Computed values

At the HISS level, Y on the Nb site (Y_Nb) in 2H-niobium(IV) sulfide (1 of 8 replaced) (remark: doubtful: the cells may differ in a second way, such as a distortion that only some of them made, so their differences needn't come from the stated change) shows a density of states N(E) averaged over approximately E_F ± 0.4 eV of 0.261 states/eV per atom.

According to optB88-vdW, the (100) surface of ZnNi8Ir2 (C2/m) (12.2 Å thin film) has a WF of 4.8 eV.

At the r2SCAN level, Ag on the Pb site (Ag_Pb) in PbCs2Te2 (C2/c) (1 of 6 replaced) shows a total spin moment per cell of 1 μB and a largest local magnetic moment (spin contribution) of 0.071 μB.

According to SG4, Al3Ru4Mo (I4/mmm) has a density of states N(E) averaged over approximately E_F ± 0.4 eV of 0.490 states/eV per atom.

According to r2SCAN, Hg on the Au site (Hg_Au) in InAu2Ca (Fm-3m) (1 of 16 replaced) has a ΔE_sub of 0.4 eV.

At the r2SCAN+SOC level, Ga substituting for Sn in SrMg2SnSi (I4mm) (1 in 5) shows a ΔE_sub of 0.1 eV.

At the r2SCAN level, Fe on the Ni site (Fe_Ni) (next to 8 Ni and 4 Ti) in Ni13Ti3 (P-6m2) (1 of 39 replaced) (remark: doubtful) shows a ΔE_sub of 0.7 eV.

At the MACE-MPA-0 (machine-learned potential) level, In3Ca2 (Fdd2) shows a lowest zone-centre optic mode frequency (negative when imaginary) of 44.01 cm^-1.

At the MACE-MPA-0 (machine-learned potential) level, RuMnTa2 (P4/mmm) shows a volume of 15 Å3/atom.

At the PBEsol level, the (010) surface of CoNbAs (Pnma) (7.4 Å thin film) shows a mean distance to the closest neighbouring atom of 2.382 Å, a film thickness t from the outermost nuclear positions of 6.043 Å and a shortest nearest-neighbor distance of 2.272 Å.

At the AM05 level, the (010) surface of Sn2Ag2Ba3 (C2/m) (4.9 Å thin film) shows a density of states N(E) averaged over approximately E_F ± 0.2 eV of 0.615 states/eV per atom.

According to optB88-vdW, WNb5C2N4 (P3m1) has a density of states N(E) averaged over approximately E_F ± 0.4 eV of 0.297 states/eV per atom.